DFT results

non-crystalline Ga-Zn oxide of metal composition Ga:Zn = 1:2, Zn atom (bonded to 4 O; 2.62 Å from the defect) at an O vacancy holding one H (charge -1; as H on metal; the missing O was bonded to 2 Ga and 2 Zn; nearest metals Ga at 1.8 Å, Zn at 2.6 Å, Zn at 2.8 Å, Zn at 3.3 Å and Zn at 3.4 Å) | r2SCAN (remark: such values missed their lab check; a learned potential made the glass; metals trap two of the electrons, and in HSE06 such forms are almost never as stable as charge +1; includes a lasting rearrangement of the glass; the sign means little, as η is near 1) | ⁶⁷Zn quadrupolar coupling constant C_Q 24.4 MHz | asymmetry η$_{Q}$ of the quadrupole coupling tensor 0.98